Computed values

| compound | symmetry | theory | reflectance at a wavelength of 450 nm [%] | reflectance at a wavelength of 550 nm [%] | reflectance at a wavelength of 633 nm [%] | reflectance at a wavelength of 650 nm [%] |
|---|---|---|---|---|---|---|
| Y4CuS2 | Cmcm | DFT-r2SCAN | 33 | 37 | 41 | 43 |